## a Mo vacancy near the interface of amorphous SiO2 on monolayer MoS2, 3.1 Å into the monolayer MoS2 from interface 1, at a site bonded to 6 S
r2SCAN+rVV10 results
remark: one site in one model; includes a wider rearrangement of the stack; the carrier is trapped on other atoms nearby; a broken-symmetry spin state; the same calculation in HSE06 missed its lab check
ε(0/-1) − E_VBM (monolayer MoS₂): 0.69 eV
ε(-1/-2) − E_VBM (monolayer MoS₂): 1.25 eV